## (110) superlattice composed of the perovskites BaTiO3 and BaZrO3, P4mm phase, 1/1 cation-layer periodicity, no external stress
r²SCAN+rVV10 results
remark: not checked against measurements
maximum displacement of oxygen atoms from their ideal sites: 0.07 Å

## perovskite SrZrO3 with 1 In substituting for Zr and 1 H interstitial per 8 formula units, lowest-energy configuration found, zero stress, space group P1
r²SCAN+rVV10 results
remark: not checked against measurements
maximum displacement of oxygen atoms from their ideal sites: 0.61 Å
average H bond length: 0.977 Å
minimum H bond distance d_min: 0.977 Å
effective coordination number (ECoN) of H: 1

## perovskite BaZrO3 with 4 Sn for Zr in 8 formula units, one quasi-random cell, stress-free, space group P42/mmc
r²SCAN+rVV10 results
remark: not checked against measurements
maximum displacement of oxygen atoms from their ideal sites: 0.02 Å

## a (111) superlattice of perovskite CaTiO3 and CaZrO3, 2 and 2 cation planes in turn, stress-free, space group Pc
r²SCAN+rVV10 results
remark: not checked against measurements
maximum displacement of oxygen atoms from their ideal sites: 0.69 Å

## rutile TiO2 with 1 Ga for Ti and 1 P for Ti in 16 formula units, lowest arrangement found, stress-free, space group P1
r²SCAN+rVV10 results
remark: not checked against measurements; the rutile cell can't hold a distortion that may lower it
maximum displacement of oxygen atoms from their ideal sites: 0.54 Å